r2SCAN+rVV10 run on Ni3Pd3FeMn2 in R32 (remark: not the ground state) finished: computed band gap = 0.0 eV
GGA-PBEsol run on AgZrHf in I4mm, (100) face, 4.8 Å thin film finished: computed band gap = 0.0 eV